the gas-phase reaction WO2I2 → WO2I + I was studied in ωB97M-V//PBE0-D3(BJ), where its BDE_298 equals 289.0 kJ mol⁻¹, its Δ_rG (298 K, 1 bar) equals 245 kJ mol⁻¹, its Δ_rG (500 K, 1 bar) equals 215 kJ mol⁻¹ and its Δ_rG (700 K, 1 bar) equals 185 kJ mol⁻¹.
the first transition state in the aqueous cleavage of the Si-O bond of Si(OSiH3)2(OH)-OSiH3 (a cluster model of SiO2) by water (3 further explicit waters, in pure water, associative path; at this point: Si-O forms) was studied in B3LYP-D4/C-PCM, where its distance between the central Si and the leaving O equals 1.687 Å, its unsigned wavenumber of the imaginary mode equals 90 cm⁻¹, its internuclear distance of the nascent Si–O bond equals 2.258 Å and its angle between the incoming and leaving groups at the reaction center equals 176 °.
Within RPBE, interstitial N at the metastable form of the coincidence interface of Al-terminated θ-CuAl2(001) with N-terminated WC-type TaN(0001) (solute coverage 1 atom per 1.08 nm², 3:15 coincidence cell, 15° rotation, TaN strained 0.1% and -3.7%) (remark: the same calculation in r2SCAN missed its lab check; an idealized interface, with no sites tried inside the TaN; the clean interface may be only metastable; a lower structure may exist; the fracture surfaces are metastable; the conductor would break within itself first) is found to have a change in Griffith work of interfacial separation per solute atom (Rice-Wang, negative if embrittling), solute on the TaN fracture surface of 1.74 eV.
Within r2SCAN, bcc calcium metal (remark: not checked against measurements; the lattice has imaginary phonons at 295 K in one or more functionals) is found to have a G/A (ballistic) across (001) of 0.700 ×10¹⁵ S/m², a G/A (ballistic) across (110) of 0.683 ×10¹⁵ S/m², a G/A (ballistic) across (111) of 0.658 ×10¹⁵ S/m² and an orientation-averaged ballistic conductance per unit area of 0.684 ×10¹⁵ S/m².
F at the W(110)/TiN(111) coincidence interface with N-terminated TiN (solute coverage 1 atom per 0.99 nm², 14:13 coincidence cell, 0.8° rotation, TiN strained 0.8% and -2.2%) was studied in RPBE (remark: the same calculation in r2SCAN missed its lab check; an idealized interface, with no sites tried inside the TiN), where its change in Griffith work of interfacial separation per solute atom (Rice-Wang, negative if embrittling), solute on the TiN fracture surface equals -2.64 eV.
The reaction WCl5 → WCl4* + Cl* at a full inhibitor layer of (dimethylamino)trimethylsilane (bound by SiMe3(NMe2) → SiC5H14N* + ½ H2; 2.0 per nm²) on bare W(110) (1.48 nm² cell) was studied in rev-vdW-DF2//r2SCAN+rVV10 (remark: not checked against measurements; other bonds change too; the inhibitors move aside, over an unknown barrier), where its final-state energy with products adsorbed, relative to reactants at infinite separation equals -4.70 eV.
O3 adsorbed on bare monoclinic HfO2(001) (coverage 0.95 per nm², intact) was studied in r2SCAN+rVV10 (remark: the surface is metastable, as it has a lower form; at best metastable, as a reacted form is lower in r2SCAN+rVV10; a bond of the surface opens), where its slab deformation energy equals 3.24 eV, its deformation energy of the adsorbate equals 1.12 eV, its interaction energy between the distorted adsorbate and distorted surface equals -6.24 eV, its nonlocal dispersion contribution to the adsorption energy equals -0.24 eV, its ΔZPE_ads equals 0.06 eV and its highest adsorbate harmonic frequency equals 989 cm⁻¹.
Within PBEsol, the band of the O-H stretch of hydrogen-bonded OH bonded to two Al and Hf (2 modes per cell) at the reacting site after the step O-H* + Hf(MeCp)2Me(OMe) → O-Hf(MeCp)2(OMe)* + CH4 on hydroxyl-covered (0001) face of alpha-Al2O3 with 15.3 bridged OH groups/nm² (cell area 1.4 nm²) (remark: not checked against measurements; the product may have lower forms; rough, from few k-points) is found to have an in-plane infrared intensity I_x + I_y per cell of 2400 km/mol.
Within transition-state theory on rev-vdW-DF2//r2SCAN+rVV10 (no better than guessing on published processes), the initial uptake of MoO2Cl2 after the inhibitor 3-hexyne (100 Pa; a full layer wherever it stays) on clean C54-type TiSi2(001) in comparison with amorphous HfO2 at a surface OH concentration of 6.7 per nm² (10 Pa precursor partial pressure) (remark: this method missed its lab check on sticking probabilities; first steps on ideal surfaces, not a film's selectivity; one patch of a glass that a learned potential made; the limits are for a further step that takes 1 s or no time; the slab has a lower form; this approach missed its lab check on selectivity; uptake on TiSi2(001) may be too high) is found to have a lower-bound estimate of the decadic logarithm of the uptake-rate ratio of TiSi2(001) to HfO2 at 550 °C of -6.7 and an upper limit of the common logarithm of the ratio of the uptake rate on the (001) surface of TiSi2 to that on HfO2 at 550 °C of 0.4.
Within PBEsol on rescaled r2SCAN geometries, an isolated [110] nanowire with a diameter of 0.63 nm, made of columbium (space group Im-3m) (8 atoms/cell) (remark: not checked against measurements) is found to have a per-atom excess energy E_exc vs. bulk (0 K) of 1.893 eV per atom and an excess energy normalized by the nominal surface area at 0 K of 2.67 J m⁻².
the gas-phase dissociative ionization e⁻ + Si(NEtMe)(OMe)3 → Si(NEtMe)(OMe)2 + OCH3⁺ (rearranged) + 2 e⁻ was studied in ωB97M-V//ωB97X-D3(BJ) (remark: not checked against measurements), where its thermodynamic threshold energy at 0 K equals 12.47 eV.
Within r2SCAN+rVV10//rev-vdW-DF2, the reaction Ru(PhEt)(chd)* → Ru(cyclo[C(CH2CH2)CHCHCHCHCH])(chd)* + H* on Ru(10-15) (PhEt: ethylbenzene, chd: 1,3-cyclohexadiene) (remark: the same calculation in rev-vdW-DF2 missed its lab check) is found to have an apparent activation energy relative to the gas-phase reactant of -5.71 eV.
Within r2SCAN + Boltzmann transport with a constant mean free path, V5SiB2 T2 phase (r2SCAN-optimized geometry) (remark: this method missed its lab check) is found to have an apparent charge-carrier density from the modulus of the mean Hall constant at 295 K of 1.49 ×10²² cm⁻³ and a Hall mobility at 295 K normalized to a 1 nm mean free path of 2.49 cm² V⁻¹ s⁻¹.
The reaction [C4H9S]* + Ru(dmbd)(CO)3 → [C4H9S]Ru(dmbd)(CO)2* + CO (Ru(dmbd)(CO)3 = tricarbonyl(2,3-dimethylbutadiene)ruthenium) at a full inhibitor layer of butanethiol (bound by BuSH → C4H9S* + ½ H2; 5.6 per nm²) on clean TiN(100) (1.78 nm² supercell) was studied in optB88-vdW//r2SCAN+rVV10 (remark: not checked against measurements; from a constrained structure, not a true saddle; the reference layer relaxed to a lower form), where its transition-state energy relative to the separated reactants equals 4.64 eV.
the gas-phase ion-pair formation e⁻ + ZrCpCl3 → ZrCl3⁺ + Cp⁻ + e⁻ was studied in B2GP-PLYP-D3(BJ)//ωB97X-D3(BJ) (remark: not checked against measurements), where its thermodynamic threshold energy at 0 K equals 10.43 eV.
An O atom (neighbours Zn at 2.01 Å (which has 4 O), Zn at 2.02 Å (4 O), Zn at 2.05 Å (4 O), Zn at 2.07 Å (4 O); 1.93 Å from the defect) at an O vacancy (charge +2; the missing O was bonded to 4 Zn; nearest metals Zn at 2.0 Å, Zn at 2.1 Å, Zn at 2.2 Å, Zn at 2.8 Å and Zn at 3.3 Å) in a-InGaZnO (In:Ga:Zn = 1:1:4) (1 eV smearing, energy calibration from the experimental ZnO peak position) was studied in r2SCAN with half a core hole (remark: not checked against measurements; a learned potential made the glass), where its absolute height of the 1st of 3 peaks in the oxygen K-edge absorption spectrum equals 1.40 Mb, its O K-edge XANES peak height (absolute cross section, 2nd of 3 peaks) equals 0.72 Mb and its O K-edge XAS peak height (absolute cross section, 3rd of 3 peaks) equals 0.68 Mb.